Simulation summary

According to DFT (r2SCAN), PdPt₅Sn₂ (space group Pbam) has a reflectance (450 nm) of 58 %, a reflectance (550 nm) of 64 %, a reflectance (633 nm) of 64 % and a reflectance (650 nm) of 64 %.
At the DFT (r2SCAN) level, YbBe₁₃ (space group Fm3̄c) shows a nearest neighbours (Be–Be) of 2.14 Å and a nearest neighbours (Yb–Be) of 2.99 Å.